CuMnF4 in I4/mcm, element: Cu; r2SCAN+U+V; mean U by linear response in r2SCAN 6.18 eV; mean V to the ligands by linear response in r2SCAN 1.23 eV